An O atom (bonded to 4 In; 2.54 Å from the defect) at an O vacancy holding one H (charge +1; as H on metal; the missing O was bonded to 3 In and 1 Zn; nearest metals Zn at 1.8 Å, In at 2.2 Å, In at 2.3 Å, In at 2.5 Å and In at 3.6 Å) in a-InGaZnO (In:Ga:Zn = 5:1:3) was studied in DFT-r2SCAN (remark: not checked against measurements; a learned potential made the glass; without the cell's charged background, about 0.2 eV higher per unit of positive charge; with the core hole its sign may differ), where its initial-state O 1s binding-energy shift (relative to its element's mean in the defect-free film) equals 0.28 eV and its initial-state O 1s binding-energy shift (relative to the same atom without the defect) equals 0.49 eV.